Computed values

Task: estimate the PBEsol result for Cs2Ag2TiSe4 in C222 (remark: without LO-TO splitting).
Answer: highest phonon wavenumber at q = 0 (without LO–TO splitting) 325 cm⁻¹

Q: What does PBEsol give for tetragonal WTi₂Pt in P4/mmm?
A: The C13 is 171.3 GPa, the C33 is 313.1 GPa, the C44 is 84.60 GPa, the Voigt-Reuss-Hill Poisson ratio ν_VRH is 0.323, the longitudinal wave speed cL in a polycrystal is 5.072 km s⁻¹ and the transverse wave speed cT in a polycrystalline solid is 2.596 km s⁻¹.